MgAgZn2 (I-4m2)
functional: HSE06 hybrid DFT
density of states within about 0.2 eV of the Fermi level: 0.202 states/eV per atom
mean Fermi velocity: 12.75 10⁵ m/s

(001) Pb1 Sr2 surface (Pnma), film 10.1 angstroms in thickness
functional: DFT (PBEsol)
electron affinity: 2.53 eV